Relaxed structures from a DFT study of OOH adsorbed on Ir(111) precovered with 1.9 (MeCp) per nm²

They can include metastable forms and reference structures, such as a clean host or a free molecule. Learned potentials proposed many of the starting structures, and made any amorphous part.

A slab (C18H22Ir150O2), relaxed in rev-vdW-DF2 with the first 100 atoms held:
192
Lattice="13.643 0 0 -6.8215 11.8152 0 0 0 27.5" pbc="T T F"
Ir 1.364 0.788 6
Ir 4.093 0.788 6
Ir 6.821 0.788 6
Ir 9.55 0.788 6
Ir 12.279 0.788 6
Ir 0 3.151 6
Ir 2.729 3.151 6
Ir 5.457 3.151 6
Ir 8.186 3.151 6
Ir 10.914 3.151 6
Ir -1.364 5.514 6
Ir 1.364 5.514 6
Ir 4.093 5.514 6
Ir 6.822 5.514 6
Ir 9.55 5.514 6
Ir -2.729 7.877 6
Ir 0 7.877 6
Ir 2.729 7.877 6
Ir 5.457 7.877 6
Ir 8.186 7.877 6
Ir -4.093 10.24 6
Ir -1.364 10.24 6
Ir 1.364 10.24 6
Ir 4.093 10.24 6
Ir 6.822 10.24 6
Ir 0 0 8.228
Ir 2.729 0 8.228
Ir 5.457 0 8.228
Ir 8.186 0 8.228
Ir 10.914 0 8.228
Ir -1.364 2.363 8.228
Ir 1.364 2.363 8.228
Ir 4.093 2.363 8.228
Ir 6.822 2.363 8.228
Ir 9.55 2.363 8.228
Ir -2.729 4.726 8.228
Ir 0 4.726 8.228
Ir 2.729 4.726 8.228
Ir 5.457 4.726 8.228
Ir 8.186 4.726 8.228
Ir -4.093 7.089 8.228
Ir -1.364 7.089 8.228
Ir 1.364 7.089 8.228
Ir 4.093 7.089 8.228
Ir 6.821 7.089 8.228
Ir -5.457 9.452 8.228
Ir -2.729 9.452 8.228
Ir 0 9.452 8.228
Ir 2.729 9.452 8.228
Ir 5.457 9.452 8.228
Ir 0 1.575 10.456
Ir 2.729 1.575 10.456
Ir 5.457 1.575 10.456
Ir 8.186 1.575 10.456
Ir 10.914 1.575 10.456
Ir -1.364 3.938 10.456
Ir 1.364 3.938 10.456
Ir 4.093 3.938 10.456
Ir 6.822 3.938 10.456
Ir 9.55 3.938 10.456
Ir -2.729 6.301 10.456
Ir 0 6.301 10.456
Ir 2.729 6.301 10.456
Ir 5.457 6.301 10.456
Ir 8.186 6.301 10.456
Ir -4.093 8.665 10.456
Ir -1.364 8.665 10.456
Ir 1.364 8.665 10.456
Ir 4.093 8.665 10.456
Ir 6.821 8.665 10.456
Ir -5.457 11.027 10.456
Ir -2.729 11.027 10.456
Ir 0 11.027 10.456
Ir 2.729 11.027 10.456
Ir 5.457 11.027 10.456
Ir 1.364 0.788 12.684
Ir 4.093 0.788 12.684
Ir 6.821 0.788 12.684
Ir 9.55 0.788 12.684
Ir 12.279 0.788 12.684
Ir 0 3.151 12.684
Ir 2.729 3.151 12.684
Ir 5.457 3.151 12.684
Ir 8.186 3.151 12.684
Ir 10.914 3.151 12.684
Ir -1.364 5.514 12.684
Ir 1.364 5.514 12.684
Ir 4.093 5.514 12.684
Ir 6.822 5.514 12.684
Ir 9.55 5.514 12.684
Ir -2.729 7.877 12.684
Ir 0 7.877 12.684
Ir 2.729 7.877 12.684
Ir 5.457 7.877 12.684
Ir 8.186 7.877 12.684
Ir -4.093 10.24 12.684
Ir -1.364 10.24 12.684
Ir 1.364 10.24 12.684
Ir 4.093 10.24 12.684
Ir 6.822 10.24 12.684
Ir -0.002 0.007 14.895
Ir 5.457 -0.001 14.912
Ir 1.356 2.357 14.9
Ir 4.104 2.356 14.902
Ir 6.818 2.356 14.901
Ir 9.56 2.354 14.907
Ir 12.275 2.359 14.91
Ir -2.72 4.713 14.901
Ir -0.017 4.714 14.909
Ir 2.73 4.721 14.89
Ir 5.456 4.74 14.907
Ir 8.185 4.733 14.903
Ir -1.368 7.089 14.89
Ir 1.367 7.084 14.885
Ir 4.107 7.082 14.903
Ir 6.819 7.092 14.911
Ir 9.54 7.085 14.904
Ir 5.468 9.448 14.909
Ir 8.173 9.448 14.91
Ir -2.731 9.466 14.907
Ir -0.003 9.473 14.898
Ir 2.724 9.46 14.906
Ir -4.078 11.803 14.914
Ir 1.371 11.799 14.936
Ir 10.893 0.001 14.95
Ir 8.19 1.603 17.05
Ir 9.527 3.953 17.044
Ir -1.366 8.624 17.045
Ir 4.069 8.662 17.041
Ir 5.487 11.012 17.047
Ir 0.031 1.567 17.148
Ir 2.711 1.597 17.053
Ir 4.072 3.937 17.073
Ir 6.824 3.917 17.054
Ir 1.396 3.957 17.054
Ir -2.721 6.316 17.061
Ir 0.005 6.323 17.075
Ir 2.708 6.293 17.068
Ir 1.355 8.625 17.061
Ir -4.08 8.663 17.054
Ir -5.463 11.037 17.069
Ir 5.452 1.606 17.159
Ir 10.911 1.583 17.248
Ir 8.211 6.286 17.162
Ir 0.002 11.016 17.229
Ir 2.743 11.015 17.189
Ir -1.348 3.974 17.266
Ir 5.435 6.28 17.268
Ir 6.829 8.689 17.269
Ir -2.754 11.024 17.274
C 6.651 0.111 19.241
C 5.462 1.026 19.215
C 11.797 1.289 19.243
C -0.455 1.85 19.207
C 7.702 6.579 19.216
H 2.467 9.078 19.245
O 2.759 10.985 19.179
C 4.284 0.089 19.267
C 10.833 2.353 19.302
C -0.662 3.338 19.257
C -2.065 3.643 19.31
C 6.306 6.019 19.26
C 5.343 7.085 19.307
C 7.492 8.068 19.263
C 6.089 8.374 19.311
C -2.083 10.541 19.309
C -0.594 10.556 19.293
H 11.587 0.287 19.627
H 7.621 0.437 19.621
H 3.333 0.419 19.688
H 9.842 2.253 19.746
H 0.113 3.994 19.661
H 6.121 5.027 19.676
H 4.349 7 19.747
H 8.264 8.721 19.676
H 5.653 9.273 19.746
H -0.003 9.75 19.728
H -2.478 4.547 19.757
H -2.641 9.715 19.751
O 3.067 9.678 19.772
H 0.673 0.195 20.041
H 1.516 1.767 20.093
H 4.6 2.827 20.066
H 6.382 2.769 20.101
H 8.774 4.914 20.089
H 9.684 6.449 20.082
C 0.536 1.277 20.201
C 5.468 2.166 20.215
C 8.685 6.004 20.217
H 0.18 1.436 21.236
H 5.439 1.773 21.248
H 8.348 6.207 21.251

A slab (C18H22Ir150O2), relaxed in rev-vdW-DF2 with the first 100 atoms held:
192
Lattice="13.643 0 0 -6.8215 11.8152 0 0 0 27.5" pbc="T T F"
Ir 1.364 0.788 6
Ir 4.093 0.788 6
Ir 6.821 0.788 6
Ir 9.55 0.788 6
Ir 12.279 0.788 6
Ir 0 3.151 6
Ir 2.729 3.151 6
Ir 5.457 3.151 6
Ir 8.186 3.151 6
Ir 10.914 3.151 6
Ir -1.364 5.514 6
Ir 1.364 5.514 6
Ir 4.093 5.514 6
Ir 6.822 5.514 6
Ir 9.55 5.514 6
Ir -2.729 7.877 6
Ir 0 7.877 6
Ir 2.729 7.877 6
Ir 5.457 7.877 6
Ir 8.186 7.877 6
Ir -4.093 10.24 6
Ir -1.364 10.24 6
Ir 1.364 10.24 6
Ir 4.093 10.24 6
Ir 6.822 10.24 6
Ir 0 0 8.228
Ir 2.729 0 8.228
Ir 5.457 0 8.228
Ir 8.186 0 8.228
Ir 10.914 0 8.228
Ir -1.364 2.363 8.228
Ir 1.364 2.363 8.228
Ir 4.093 2.363 8.228
Ir 6.822 2.363 8.228
Ir 9.55 2.363 8.228
Ir -2.729 4.726 8.228
Ir 0 4.726 8.228
Ir 2.729 4.726 8.228
Ir 5.457 4.726 8.228
Ir 8.186 4.726 8.228
Ir -4.093 7.089 8.228
Ir -1.364 7.089 8.228
Ir 1.364 7.089 8.228
Ir 4.093 7.089 8.228
Ir 6.821 7.089 8.228
Ir -5.457 9.452 8.228
Ir -2.729 9.452 8.228
Ir 0 9.452 8.228
Ir 2.729 9.452 8.228
Ir 5.457 9.452 8.228
Ir 0 1.575 10.456
Ir 2.729 1.575 10.456
Ir 5.457 1.575 10.456
Ir 8.186 1.575 10.456
Ir 10.914 1.575 10.456
Ir -1.364 3.938 10.456
Ir 1.364 3.938 10.456
Ir 4.093 3.938 10.456
Ir 6.822 3.938 10.456
Ir 9.55 3.938 10.456
Ir -2.729 6.301 10.456
Ir 0 6.301 10.456
Ir 2.729 6.301 10.456
Ir 5.457 6.301 10.456
Ir 8.186 6.301 10.456
Ir -4.093 8.665 10.456
Ir -1.364 8.665 10.456
Ir 1.364 8.665 10.456
Ir 4.093 8.665 10.456
Ir 6.821 8.665 10.456
Ir -5.457 11.027 10.456
Ir -2.729 11.027 10.456
Ir 0 11.027 10.456
Ir 2.729 11.027 10.456
Ir 5.457 11.027 10.456
Ir 1.364 0.788 12.684
Ir 4.093 0.788 12.684
Ir 6.821 0.788 12.684
Ir 9.55 0.788 12.684
Ir 12.279 0.788 12.684
Ir 0 3.151 12.684
Ir 2.729 3.151 12.684
Ir 5.457 3.151 12.684
Ir 8.186 3.151 12.684
Ir 10.914 3.151 12.684
Ir -1.364 5.514 12.684
Ir 1.364 5.514 12.684
Ir 4.093 5.514 12.684
Ir 6.822 5.514 12.684
Ir 9.55 5.514 12.684
Ir -2.729 7.877 12.684
Ir 0 7.877 12.684
Ir 2.729 7.877 12.684
Ir 5.457 7.877 12.684
Ir 8.186 7.877 12.684
Ir -4.093 10.24 12.684
Ir -1.364 10.24 12.684
Ir 1.364 10.24 12.684
Ir 4.093 10.24 12.684
Ir 6.822 10.24 12.684
Ir 10.896 0.003 14.949
Ir 13.64 0.002 14.895
Ir 1.358 2.36 14.899
Ir 4.101 2.36 14.897
Ir 6.817 2.356 14.899
Ir 9.56 2.353 14.908
Ir 12.276 2.359 14.908
Ir -2.72 4.712 14.897
Ir -0.016 4.711 14.908
Ir 2.729 4.743 14.91
Ir 5.464 4.726 14.893
Ir 8.19 4.742 14.914
Ir -1.37 7.088 14.889
Ir 1.363 7.086 14.88
Ir 4.102 7.083 14.886
Ir 6.828 7.092 14.912
Ir 9.528 7.079 14.911
Ir 5.461 9.444 14.935
Ir 8.173 9.441 14.902
Ir -2.728 9.466 14.908
Ir 0.013 9.462 14.919
Ir 2.727 9.462 14.894
Ir -4.077 11.803 14.91
Ir -1.36 11.813 14.908
Ir 1.378 11.796 14.943
Ir 2.712 1.591 17.049
Ir 8.189 1.606 17.047
Ir 9.536 3.951 17.046
Ir -1.361 8.624 17.037
Ir -4.082 8.667 17.05
Ir 0.031 1.564 17.147
Ir 4.077 3.945 17.066
Ir 6.826 3.916 17.054
Ir 1.4 3.962 17.052
Ir -2.715 6.309 17.056
Ir -0.04 6.297 17.071
Ir 2.725 6.277 17.144
Ir 5.461 6.277 17.12
Ir 1.342 8.634 17.106
Ir 4.077 8.669 17.064
Ir -5.458 11.039 17.063
Ir 5.484 11.009 17.051
Ir 5.451 1.617 17.157
Ir 10.913 1.584 17.247
Ir 0 11.015 17.221
Ir 2.726 11.048 17.174
Ir -1.347 3.963 17.278
Ir 8.21 6.283 17.321
Ir 6.814 8.687 17.275
Ir -2.76 11.032 17.27
O 2.725 7.886 18.46
C 6.65 0.132 19.236
C 5.46 1.046 19.213
C 11.794 1.266 19.241
C -0.455 1.823 19.208
C 5.882 6.589 19.178
O 2.778 10.926 19.186
C 4.284 0.109 19.264
C 10.835 2.333 19.303
C -0.655 3.312 19.264
C -2.057 3.62 19.317
C 7.249 6.004 19.294
C 6.096 8.069 19.264
C 7.505 8.347 19.325
C -2.083 10.561 19.306
C -0.594 10.578 19.287
C 8.242 7.044 19.385
H 2.756 9.973 19.404
H 11.571 0.261 19.608
H 7.63 0.451 19.601
H 3.333 0.438 19.685
H 9.841 2.234 19.744
H 0.123 3.963 19.669
H 7.408 5.004 19.702
H 5.33 8.736 19.659
H 0.002 9.77 19.713
H -2.461 4.522 19.772
H 5.08 6.154 19.787
H -3.323 7.522 19.826
H 7.928 9.246 19.778
H -2.641 9.741 19.758
H 0.672 0.164 20.03
H 1.514 1.736 20.097
H 4.58 2.838 20.061
H 6.359 2.814 20.076
C 0.534 1.243 20.199
C 5.46 2.192 20.205
C 9.486 6.922 20.221
H 9.815 5.876 20.27
H 0.176 1.393 21.235
H 5.449 1.805 21.242
H 9.268 7.259 21.251

A slab (C18H22Ir150O2), relaxed in rev-vdW-DF2 with the first 100 atoms held:
192
Lattice="13.643 0 0 -6.8215 11.8152 0 0 0 27.5" pbc="T T F"
Ir 1.364 0.788 6
Ir 4.093 0.788 6
Ir 6.821 0.788 6
Ir 9.55 0.788 6
Ir 12.279 0.788 6
Ir 0 3.151 6
Ir 2.729 3.151 6
Ir 5.457 3.151 6
Ir 8.186 3.151 6
Ir 10.914 3.151 6
Ir -1.364 5.514 6
Ir 1.364 5.514 6
Ir 4.093 5.514 6
Ir 6.822 5.514 6
Ir 9.55 5.514 6
Ir -2.729 7.877 6
Ir 0 7.877 6
Ir 2.729 7.877 6
Ir 5.457 7.877 6
Ir 8.186 7.877 6
Ir -4.093 10.24 6
Ir -1.364 10.24 6
Ir 1.364 10.24 6
Ir 4.093 10.24 6
Ir 6.822 10.24 6
Ir 0 0 8.228
Ir 2.729 0 8.228
Ir 5.457 0 8.228
Ir 8.186 0 8.228
Ir 10.914 0 8.228
Ir -1.364 2.363 8.228
Ir 1.364 2.363 8.228
Ir 4.093 2.363 8.228
Ir 6.822 2.363 8.228
Ir 9.55 2.363 8.228
Ir -2.729 4.726 8.228
Ir 0 4.726 8.228
Ir 2.729 4.726 8.228
Ir 5.457 4.726 8.228
Ir 8.186 4.726 8.228
Ir -4.093 7.089 8.228
Ir -1.364 7.089 8.228
Ir 1.364 7.089 8.228
Ir 4.093 7.089 8.228
Ir 6.821 7.089 8.228
Ir -5.457 9.452 8.228
Ir -2.729 9.452 8.228
Ir 0 9.452 8.228
Ir 2.729 9.452 8.228
Ir 5.457 9.452 8.228
Ir 0 1.575 10.456
Ir 2.729 1.575 10.456
Ir 5.457 1.575 10.456
Ir 8.186 1.575 10.456
Ir 10.914 1.575 10.456
Ir -1.364 3.938 10.456
Ir 1.364 3.938 10.456
Ir 4.093 3.938 10.456
Ir 6.822 3.938 10.456
Ir 9.55 3.938 10.456
Ir -2.729 6.301 10.456
Ir 0 6.301 10.456
Ir 2.729 6.301 10.456
Ir 5.457 6.301 10.456
Ir 8.186 6.301 10.456
Ir -4.093 8.665 10.456
Ir -1.364 8.665 10.456
Ir 1.364 8.665 10.456
Ir 4.093 8.665 10.456
Ir 6.821 8.665 10.456
Ir -5.457 11.027 10.456
Ir -2.729 11.027 10.456
Ir 0 11.027 10.456
Ir 2.729 11.027 10.456
Ir 5.457 11.027 10.456
Ir 1.364 0.788 12.684
Ir 4.093 0.788 12.684
Ir 6.821 0.788 12.684
Ir 9.55 0.788 12.684
Ir 12.279 0.788 12.684
Ir 0 3.151 12.684
Ir 2.729 3.151 12.684
Ir 5.457 3.151 12.684
Ir 8.186 3.151 12.684
Ir 10.914 3.151 12.684
Ir -1.364 5.514 12.684
Ir 1.364 5.514 12.684
Ir 4.093 5.514 12.684
Ir 6.822 5.514 12.684
Ir 9.55 5.514 12.684
Ir -2.729 7.877 12.684
Ir 0 7.877 12.684
Ir 2.729 7.877 12.684
Ir 5.457 7.877 12.684
Ir 8.186 7.877 12.684
Ir -4.093 10.24 12.684
Ir -1.364 10.24 12.684
Ir 1.364 10.24 12.684
Ir 4.093 10.24 12.684
Ir 6.822 10.24 12.684
Ir -0.001 0.005 14.898
Ir 8.188 0.002 14.887
Ir 10.914 0.013 14.902
Ir -1.365 2.366 14.912
Ir 1.355 2.359 14.9
Ir 4.093 2.363 14.886
Ir 6.823 2.382 14.92
Ir 9.57 2.373 14.924
Ir -2.712 4.722 14.887
Ir -0.011 4.72 14.915
Ir 2.726 4.742 14.909
Ir 5.474 4.73 14.941
Ir 8.175 4.727 14.887
Ir -4.096 7.106 14.903
Ir -1.379 7.085 14.926
Ir 1.376 7.078 14.906
Ir 4.094 7.085 14.913
Ir 6.829 7.081 14.921
Ir -5.446 9.443 14.904
Ir -0.011 9.439 14.9
Ir 2.742 9.44 14.896
Ir 5.445 9.445 14.914
Ir -2.732 9.454 14.913
Ir -4.082 11.804 14.897
Ir -1.377 11.806 14.9
Ir 9.537 3.946 17.044
Ir 1.344 8.684 17.041
Ir 6.834 8.672 17.048
Ir -5.478 11.042 17.036
Ir 8.185 1.539 17.054
Ir 2.737 1.586 17.06
Ir 5.441 1.571 17.067
Ir 1.391 3.935 17.058
Ir 4.076 3.896 17.055
Ir -2.712 6.28 17.099
Ir -0.01 6.307 17.065
Ir 8.167 6.319 17.134
Ir 0.031 11.043 17.052
Ir 2.709 11.028 17.062
Ir 5.464 11.018 17.053
Ir 0.032 1.548 17.157
Ir 6.793 3.894 17.162
Ir 5.487 6.308 17.156
Ir -1.342 8.649 17.152
Ir 10.893 1.56 17.27
Ir -1.324 3.939 17.277
Ir 2.716 6.277 17.269
Ir -4.108 8.695 17.266
Ir 4.087 8.692 17.257
Ir -2.71 11.061 17.267
O 9.503 5.51 18.454
O 7.095 3.603 19.125
C -0.455 1.807 19.215
C 4.999 6.659 19.231
C 4.723 8.137 19.248
C -1.855 8.926 19.213
C 11.787 1.262 19.26
C 10.836 2.339 19.313
C -0.646 3.297 19.27
C -2.042 3.618 19.318
C 3.634 6.036 19.264
C 2.619 7.053 19.303
C -3.271 8.414 19.261
C 3.306 8.376 19.291
C -4.192 9.514 19.311
C -2.011 10.419 19.257
C -3.402 10.777 19.312
H 7.88 4.142 19.357
H -1.211 11.051 19.648
H 11.595 0.268 19.67
H 0.14 3.94 19.673
H -2.461 4.531 19.74
H 3.501 5.029 19.666
H -3.495 7.424 19.662
H 5.461 8.823 19.672
H 2.843 9.269 19.714
H -5.191 9.458 19.745
H 9.839 2.263 19.75
H 1.635 6.924 19.754
H -3.78 11.696 19.758
H 0.614 0.131 20.069
H 1.526 1.664 20.077
H -0.8 7.235 20.059
H 0.114 8.767 20.096
C 0.528 1.219 20.208
H 6.959 6.657 20.152
C -0.886 8.322 20.21
H 6.099 5.099 20.257
C 5.971 6.189 20.292
H 0.192 1.413 21.245
H -1.232 8.505 21.246
H 5.591 6.474 21.291

A slab (C18H22Ir150O2), relaxed in rev-vdW-DF2 with the first 100 atoms held:
192
Lattice="13.643 0 0 -6.8215 11.8152 0 0 0 27.5" pbc="T T F"
Ir 1.364 0.788 6
Ir 4.093 0.788 6
Ir 6.821 0.788 6
Ir 9.55 0.788 6
Ir 12.279 0.788 6
Ir 0 3.151 6
Ir 2.729 3.151 6
Ir 5.457 3.151 6
Ir 8.186 3.151 6
Ir 10.914 3.151 6
Ir -1.364 5.514 6
Ir 1.364 5.514 6
Ir 4.093 5.514 6
Ir 6.822 5.514 6
Ir 9.55 5.514 6
Ir -2.729 7.877 6
Ir 0 7.877 6
Ir 2.729 7.877 6
Ir 5.457 7.877 6
Ir 8.186 7.877 6
Ir -4.093 10.24 6
Ir -1.364 10.24 6
Ir 1.364 10.24 6
Ir 4.093 10.24 6
Ir 6.822 10.24 6
Ir 0 0 8.228
Ir 2.729 0 8.228
Ir 5.457 0 8.228
Ir 8.186 0 8.228
Ir 10.914 0 8.228
Ir -1.364 2.363 8.228
Ir 1.364 2.363 8.228
Ir 4.093 2.363 8.228
Ir 6.822 2.363 8.228
Ir 9.55 2.363 8.228
Ir -2.729 4.726 8.228
Ir 0 4.726 8.228
Ir 2.729 4.726 8.228
Ir 5.457 4.726 8.228
Ir 8.186 4.726 8.228
Ir -4.093 7.089 8.228
Ir -1.364 7.089 8.228
Ir 1.364 7.089 8.228
Ir 4.093 7.089 8.228
Ir 6.821 7.089 8.228
Ir -5.457 9.452 8.228
Ir -2.729 9.452 8.228
Ir 0 9.452 8.228
Ir 2.729 9.452 8.228
Ir 5.457 9.452 8.228
Ir 0 1.575 10.456
Ir 2.729 1.575 10.456
Ir 5.457 1.575 10.456
Ir 8.186 1.575 10.456
Ir 10.914 1.575 10.456
Ir -1.364 3.938 10.456
Ir 1.364 3.938 10.456
Ir 4.093 3.938 10.456
Ir 6.822 3.938 10.456
Ir 9.55 3.938 10.456
Ir -2.729 6.301 10.456
Ir 0 6.301 10.456
Ir 2.729 6.301 10.456
Ir 5.457 6.301 10.456
Ir 8.186 6.301 10.456
Ir -4.093 8.665 10.456
Ir -1.364 8.665 10.456
Ir 1.364 8.665 10.456
Ir 4.093 8.665 10.456
Ir 6.821 8.665 10.456
Ir -5.457 11.027 10.456
Ir -2.729 11.027 10.456
Ir 0 11.027 10.456
Ir 2.729 11.027 10.456
Ir 5.457 11.027 10.456
Ir 1.364 0.788 12.684
Ir 4.093 0.788 12.684
Ir 6.821 0.788 12.684
Ir 9.55 0.788 12.684
Ir 12.279 0.788 12.684
Ir 0 3.151 12.684
Ir 2.729 3.151 12.684
Ir 5.457 3.151 12.684
Ir 8.186 3.151 12.684
Ir 10.914 3.151 12.684
Ir -1.364 5.514 12.684
Ir 1.364 5.514 12.684
Ir 4.093 5.514 12.684
Ir 6.822 5.514 12.684
Ir 9.55 5.514 12.684
Ir -2.729 7.877 12.684
Ir 0 7.877 12.684
Ir 2.729 7.877 12.684
Ir 5.457 7.877 12.684
Ir 8.186 7.877 12.684
Ir -4.093 10.24 12.684
Ir -1.364 10.24 12.684
Ir 1.364 10.24 12.684
Ir 4.093 10.24 12.684
Ir 6.822 10.24 12.684
Ir -0.003 0.006 14.897
Ir 5.457 -0.001 14.912
Ir 10.895 0.001 14.948
Ir 1.355 2.357 14.9
Ir 4.103 2.354 14.901
Ir 6.818 2.356 14.902
Ir 9.561 2.354 14.907
Ir 12.276 2.359 14.91
Ir -2.72 4.714 14.899
Ir -0.018 4.715 14.909
Ir 2.73 4.721 14.889
Ir 5.456 4.736 14.905
Ir 8.184 4.731 14.901
Ir -1.367 7.09 14.89
Ir 1.369 7.085 14.885
Ir 4.114 7.079 14.909
Ir 6.819 7.092 14.909
Ir 9.542 7.087 14.901
Ir 5.469 9.447 14.909
Ir 8.17 9.447 14.915
Ir -2.73 9.466 14.905
Ir -0.002 9.473 14.898
Ir 2.724 9.462 14.908
Ir -4.079 11.802 14.915
Ir 1.371 11.799 14.935
Ir 8.189 1.605 17.048
Ir 9.527 3.953 17.042
Ir -1.366 8.626 17.045
Ir 4.073 8.665 17.043
Ir 2.709 1.596 17.053
Ir 4.07 3.936 17.072
Ir 6.822 3.916 17.053
Ir 1.395 3.958 17.054
Ir -2.718 6.319 17.06
Ir 0.007 6.326 17.075
Ir 2.71 6.295 17.065
Ir 8.22 6.299 17.136
Ir 1.359 8.629 17.064
Ir -4.081 8.665 17.052
Ir -5.467 11.036 17.072
Ir 5.486 11.008 17.05
Ir 0.031 1.571 17.151
Ir 5.449 1.607 17.16
Ir 10.913 1.585 17.243
Ir 0 11.017 17.229
Ir 2.74 11.023 17.189
Ir -1.349 3.978 17.266
Ir 5.432 6.272 17.285
Ir 6.811 8.681 17.29
Ir -2.756 11.024 17.272
C 6.64 0.115 19.242
C 5.447 1.024 19.216
C 11.801 1.293 19.241
C -0.457 1.867 19.208
C 7.76 6.61 19.182
H 2.448 9.163 19.233
O 2.74 11.063 19.176
C 4.274 0.082 19.266
C 10.826 2.348 19.297
C -0.678 3.355 19.258
C -2.085 3.645 19.307
C 6.423 5.962 19.261
C 7.474 8.078 19.281
C 6.051 8.286 19.335
C -2.086 10.536 19.307
C -0.597 10.558 19.294
C 5.376 6.946 19.368
H 11.6 0.289 19.621
H 7.61 0.445 19.62
H 6.304 4.947 19.643
H 3.321 0.406 19.687
H 9.834 2.238 19.739
H 0.089 4.016 19.668
H -2.511 4.546 19.749
H 8.201 8.774 19.703
H -2.641 9.706 19.746
H -0.003 9.756 19.73
H 8.56 6.202 19.813
H 3.271 7.265 19.84
H 5.564 9.159 19.772
O 2.978 9.771 19.824
H 0.679 0.222 20.049
H 1.515 1.798 20.092
H 4.58 2.824 20.063
H 6.362 2.76 20.12
C 0.538 1.303 20.204
C 5.445 2.16 20.219
H 3.876 5.631 20.171
C 4.142 6.697 20.194
H 0.182 1.466 21.239
H 4.336 6.992 21.241
H 5.402 1.763 21.251
